DFT results

magnesium telluride [#166], under biaxial strain of -0.5% in the (0001) plane / r2SCAN+D3(BJ) / strain energy Es 0.442 meV per atom / mean in-plane stress (negative in compression) -0.433 GPa
Mg2Sc6O [Fm-3m] / r2SCAN / ΔEf -0.72 eV per atom
RhCu2Al [#139] / r2SCAN+rVV10 / DOS within ~0.2 eV of EF 0.455 states/eV per atom / average Fermi velocity 6.085 10⁵ m/s
Cs3Cl2I [#164] / r2SCAN / ΔEf -2.11 eV per atom
CdZn3S3Se [#160] / SevenNet-l3i5 (machine-learned potential) (remark: without LO-TO splitting) / top zone-centre optical mode 310 cm⁻¹
CuAlSn2O6 [#146], 16 GPa / r2SCAN / cell volume per atom 10.1 Å³/atom
Pd3CuSn2 [#123] / LAK / DOS within ~0.2 eV of EF 0.435 states/eV per atom
AgLa2 [#123] / AM05 / DOS within ~0.2 eV of EF 1.401 states/eV per atom
O [P42/mnm], at 1.5 GPa / r2SCAN+D3(BJ)-ATM / computed bandgap energy 1.53 eV
BaSr2CaSe2S2 [P2/m] / r2SCAN0 (remark: doubtful: it includes the strain energy of another functional's geometry) / alloy formation enthalpy from the P2/m parent compounds BaSr2CaSe4 and BaSr2CaS4 23.24 meV per atom
Cu2GaBSe4 [I-4] / r2SCAN / incompressibility 81 GPa
InGaAl4P2As4 [#8] / r2SCAN (remark: doubtful) / average electron effective mass 0.33 m₀